Relaxed structures from a DFT study of these cases:
- an O vacancy with added 2 F near the interface of amorphous La2O3 on amorphous SiO2
- an O vacancy near the interface of amorphous La2O3 on amorphous SiO2

They can include metastable forms and reference structures, such as a clean host or a free molecule. Learned potentials proposed many of the starting structures, and made any amorphous part.

A periodic cell (F2La36O123Si35, charge -2), relaxed in HSE06:
196
Lattice="11 0 0 0 11 0 0 0 26.0342" pbc="T T T"
Si 1.366 3.87 0.075
La 4.891 10.458 0.089
O 5.66 8.108 0.25
O 1.007 8.195 0.316
La 1.299 0.857 0.499
O 7.393 10.759 0.555
O 9.958 0.371 0.829
La 8.732 3.023 0.807
O 2.715 3.306 0.848
O 0.118 3.208 0.855
La 10.337 6.498 0.957
O 3.018 10.526 1.098
La 2.837 7.024 1.441
O 6.114 3.29 1.513
O 8.831 4.93 2.241
O 5.383 10.61 2.398
O 9.398 8.203 2.499
La 7.152 8.974 2.498
O 0.912 6.253 2.628
O 8.578 2.003 2.809
La 6.47 5.343 2.758
O 1.208 0.789 2.923
O 4.088 5.642 2.9
O 3.1 8.351 3.314
La 10.004 10.946 3.296
La 6.33 1.579 3.394
La 2.691 3.767 3.384
La 3.155 10.654 3.489
O 3.99 2.051 3.977
O 6.369 7.429 4.015
La 9.473 3.769 4.346
La 10.89 7.416 4.327
O 7.853 10.167 4.363
O 6.882 4.054 4.46
O 0.896 3.566 4.85
O 0.159 9.645 4.896
O 9.998 1.508 5.033
La 3.976 7.075 4.957
O 3.527 4.791 5.521
O 9.838 5.7 5.639
O 6.428 1.537 5.658
La 1.121 1.377 5.836
O 1.701 7.226 5.942
La 7.374 8.484 6.072
O 2.806 10.663 6.098
La 5.366 3.512 6.215
La 8.412 0.899 6.54
La 1.414 5.001 6.737
O 5.21 8.141 6.814
La 1.159 9.236 7.078
O 8.769 3.066 7.474
O 9.088 8.003 7.56
O 7.219 10.201 7.613
O 10.603 0.163 7.719
O 1.478 2.684 7.68
La 4.764 10.383 7.791
O 6.342 4.889 7.928
La 8.784 5.649 7.883
O 5.015 1.971 8.203
O 2.854 9.072 8.543
O 10.896 5.124 8.553
O 2.879 5.213 8.682
La 10.53 2.667 9.102
La 4.517 6.92 9.056
La 7.011 2.934 9.198
La 9.213 9.731 9.235
La 3.176 2.866 9.302
O 8.767 1.34 9.936
O 5.151 9.298 9.854
O 8.562 4.46 10.063
O 0.158 9.026 10.412
La 1.089 5.787 10.457
F 8.622 7.462 10.585
O 1.163 3.49 10.65
O 2.668 1.036 10.766
O 2.928 7.05 10.84
La 2.511 9.609 10.801
O 5.845 6.651 11.057
O 4.081 3.792 11.433
O 6.535 2.622 11.497
O 8.379 10.023 11.486
La 6.293 8.911 11.722
La 7.919 5.499 11.954
La 8.454 1.252 12.195
Si 5.341 3.299 12.348
La 2.121 2.433 12.494
F 3.985 8.746 12.525
O 10.755 6.33 12.578
La 10.145 8.802 12.565
La 4.168 6.261 12.723
O 10.979 1.602 12.871
O 1.364 9.67 13.023
O 5.886 4.606 13.104
O 8.781 3.55 13.215
O 1.924 4.984 13.178
O 4.669 2.172 13.338
Si 5.002 0.506 13.488
O 8.285 7.569 13.473
Si 0.6 5.672 13.793
O 5.794 7.551 13.948
O 3.403 0.168 13.99
O 9.577 10.783 13.972
Si 10.652 0.917 14.312
Si 2.094 10.267 14.312
Si 9.437 3.623 14.667
O 10.703 4.653 14.692
Si 7.202 7.748 14.656
O 5.982 0.542 14.864
O 1.034 6.893 14.852
O 1.031 0.335 15.01
O 9.973 2.159 15.185
O 2.521 9.031 15.302
O 7.322 9.243 15.309
O 3.555 6.462 15.428
O 8.296 4.169 15.723
Si 2.265 7.494 15.69
O 7.525 6.717 15.888
Si 6.682 10.573 15.928
O 5.697 4.885 16.221
Si 7.301 5.224 16.423
Si 4.274 5.53 16.59
O 7.847 0.383 16.728
O 3.172 4.397 16.978
O 5.52 10.158 16.986
O 2.11 7.495 17.314
O 1.029 2.934 17.719
O 4.481 6.518 17.86
Si 8.349 1.165 18.023
O 7.637 5.177 18.03
O 9.958 1.369 18.079
O 7.628 2.601 18.205
Si 2.447 3.567 18.154
Si 3.317 7.513 18.401
Si 5.23 9.889 18.526
O 3.462 2.381 18.561
Si 10.812 2.578 18.731
O 3.925 8.967 18.666
Si 8.197 3.947 18.906
O 9.82 3.85 18.918
O 6.548 9.178 19.187
O 4.909 0.28 19.297
O 7.963 0.366 19.362
O 2.037 4.496 19.427
Si 3.818 1.361 19.758
O 2.782 6.955 19.794
Si 7.669 9.965 20.051
O 0.409 2.178 20.193
O 2.49 0.587 20.256
O 9.095 9.218 20.261
O 7.7 4.041 20.442
Si 2.533 5.556 20.534
O 4.424 2.269 20.954
Si 1.155 1.032 21.068
O 3.903 4.926 21.111
O 0.359 8.211 21.213
O 0.122 10.806 21.153
Si 10.31 9.43 21.331
O 6.95 10.281 21.452
O 1.508 5.934 21.741
Si 4.427 3.603 21.859
Si 7.49 3.804 22.016
O 2.893 8.091 22.212
Si 1.371 7.488 22.252
O 5.912 3.898 22.368
O 1.668 1.569 22.505
O 8.005 2.339 22.508
O 9.603 9.455 22.768
O 8.202 4.969 22.851
Si 6.343 10.122 22.902
O 4.796 9.685 22.991
O 3.518 3.364 23.172
Si 3.902 8.396 23.418
O 6.367 0.55 23.655
O 7.204 9.03 23.714
Si 2.483 2.214 23.761
O 4.913 7.208 23.798
O 0.878 7.78 23.753
Si 7.558 1.65 23.921
O 9.029 7.14 23.922
Si 8.787 8.714 23.922
Si 8.344 5.708 24.283
O 8.799 0.84 24.587
O 1.389 3.016 24.658
O 0.973 10.352 24.743
O 3.399 1.356 24.765
O 3.083 8.747 24.778
O 7.001 2.729 24.941
Si 1.379 8.848 24.943
O 6.904 6.035 24.977
Si 5.524 6.843 25.285
O 9.228 4.967 25.356
O 9.2 9.289 25.363
La 4.851 3.479 25.753
Si 8.831 10.801 25.889
O 1.365 5.446 25.995
O 4.564 5.761 25.985
